DFT results

According to PET-OMAD-S (machine-learned potential), the (001) surface of Ni3Al4 in C2/m (9.1 Å film) has a surface energy σ of 1.61 J m-2.
At the LDA level, iron in I4/mmm, #139 (under +3% of biaxial strain in the (001) plane) shows a density of electronic states g(E) within roughly 0.4 eV on either side of the Fermi level of 1.070 states/eV per atom, a spin polarisation in the vicinity of the Fermi level of 29.61 % and a maximum spin magnetic moment on a single atom of 2.175 Bohr magnetons. When unstrained Fe (fcc, Fm-3m) is measured, the ordered moment is 0.7 μB (for Fe, metastable fcc phase).
At the r2SCAN+SOC level, a neutral interstitial B atom (B_i) in ordered Mg1.5Zn0.5In in P-62m, #189 (36-atom cell, from the pure elements) (remark: doubtful: it includes the strain energy of another functional's geometry) shows a ΔEf of 1.63 eV.
At the PBE level, the (11-20) face of delta-tungsten mononitride (8.6 Å film) shows a workfunction of 4.48 eV. As measured, WN (phase not stated) has a work function of 5 eV.
At the PBEsol level, PbCdSnTeSe2 in Cm, #8 shows a formation energy per atom of -0.40 eV per atom.
At the MACE-MPA-0+D3(BJ) (machine-learned potential) level, O substituting for N (O_N) (site 2 of 2) in β-silicon nitride in P63/m, #176 (1 in 16) shows a substitution energy of -1.86 eV.
According to r2SCAN, Ga substituting for Zn (Ga_Zn) (site 1 of 2) in magnesium cadmium zinc oxide (MgCd3Zn2O6) in P3m1, #156 (1 in 6) has a calculated energy gap between occupied and unoccupied states of 0.000 eV.
At the rev-vdW-DF2 level, a sheet of PbSe in Cmcm (3 layers) shows a CBM depth below vacuum of 3.67 eV. Measurements on PbSe (Fm-3m) find an electron affinity of 4.2 eV.